DFT results

* C diffusion along the [1-100] symmetric tilt boundary with a (11-21) boundary plane in hcp Ru: RPBE (remark: the same calculation in r2SCAN missed its lab check) segregation energy relative to the most stable site in bulk Ru (negative = favourable) -0.30 eV